At the HSE06-D3(BJ)//r2SCAN+rVV10 level, the reaction O-Si(SiCl3)Cl2* + Me2NNH2 → O-Si(SiCl3)Cl(NHNMe2)* + HCl (co-reactant's ligand exchange; following O-H* + Si2Cl6 → O-Si(SiCl3)Cl2* + HCl; the grafted Si is bonded to one O of the surface; SiCl3 = trichlorosilyl) on OH-terminated α-cristobalite SiO2(101) with 4.9 OH nm⁻² as single silanols (1.63 nm² cell) (remark: r2SCAN+rVV10 missed its lab check on barriers; a higher saddle may lie on the way; no saddle was found) shows an E_act (adsorbed reactants → TS) of 0.92 eV.
At the r2SCAN+rVV10 level, the etch step (*Ge)(*GeH)2Ge(OCH3) + H2O(g) → (*Ge)(*GeH)Ge(OCH3)(OH) + *GeH2 (H2O breaking the Ge-Ge chain bond) on Ge(110), with one H on each top Ge atom (1.36 nm² cell) (remark: this method missed its lab check on barriers) shows an E_act (adsorbed reactants → TS) of 2.03 eV, a transition state energy E_TS referenced to the free reactants of 1.74 eV, a back-reaction barrier of 0.84 eV and an effective activation energy E_a,eff (greatest rise from any state to any later state) of 2.03 eV.